First-principles data

crystal  space group  system  functional  remark  result  experiment
Cu₂NiCo₃(100) surface  C2/m  8.3-Å-thick slab  DFT-LDA  -  E_vac − EF 5.23 eV  -
NiCo₂Fe₃  Cmmm  -  EAM (force field)  doubtful: it relaxed to a cell whose proportions differ from the given one's by over 8%; without LO-TO splitting  highest optical phonon frequency at Γ 310 cm-1  -
α-CsCl  Pm-3m  (110) surface, 5.6 Å film  PET-OMAD-S (machine-learned potential)  -  γ_surf 0.15 J/m²  -
Pb₃SnC₂Ge₂  R3m  -  PET-MAD-S 1.6 (machine-learned potential)  doubtful: the cell and its end members may not have kept one structure  ΔE_mix vs. R3m Pb₂CGe and R3m Sn₂CGe 40.14 meV per atom  -
SiC(100) surface  C2/m  14.9-Å-thick slab  r2SCAN meta-GGA  -  CBM depth below vacuum 3.50 eV  SiC (4H, P63mc): electron affinity 3.7 eV
ZrTiCN  R3m  P at the C position (P_C), 1 of 7 replaced  r2SCAN meta-GGA  -  substitution energy E_sub 1.13 eV  -
In₃PAsSb  Imm2  -  DFT (PBE)  doubtful  θD from elastic constants 224.0 K  -
chalcopyrite GaCuTe₂  -  neutral interstitial Te (Teᵢ), supercell size: 32 atoms  DFT (PBE)  -  calculated largest gap near EF 0.252 eV; calculated HOMO-LUMO gap 0.252 eV  undoped GaCuTe2 (chalcopyrite, I-42d): band gap 1.23 eV
WAl5  P6322  neutral W vacancy, 36-atom cell, Al-rich  DFT-LDA  doubtful: it includes the strain energy of another functional's geometry  formation energy E_f 1.72 eV  -
AuCoAs2  P-3m1  -  DFT (PBE)  -  N(E) within ~0.2 eV of EF 0.717 states/eV per atom; Fermi-surface average of vF 3.939 10⁵ m/s; G_VRH 11.91 GPa; polycrystalline Young's modulus (Hill) 34.48 GPa; elastic modulus C11 146.9 GPa; elastic modulus C12 101.5 GPa  -
Ga₂PtPd₅  I4/mmm  -  MACE-MPA-0 (machine-learned potential)  -  V/N 15.3 Å³/atom  -
NiPd₂Co(110) surface  Pmm2  4.3-Å-thick slab  MACE-MPA-0 (machine-learned potential)  -  γ_surf 1.50 J/m²  -
Ag₂Pt₃(001) surface  C2/m  13.5-Å-thick slab  r2SCAN meta-GGA  -  calculated bandgap 0.00 eV  -
Fe2Ni  -  (10-10) film, about 10 Å thick ({211} on the underlying cubic axes)  DFT (PBE)  -  lattice parameter a 2.472 Å; unit-cell parameter b 4.039 Å; average nearest-neighbor distance 2.399 Å; vertical distance between the top and bottom atoms 9.068 Å  -
MoNbN₂  Pmm2  Ta at the Nb position (Ta_Nb), 1 of 8 replaced  DFT (PBE)  -  substitution energy E_sub 0.03 eV  -
Al₂GaPAs₂(010) surface  Imm2  18.0-Å-thick slab  GLLB-SC  -  calculated bandgap 2.03 eV  -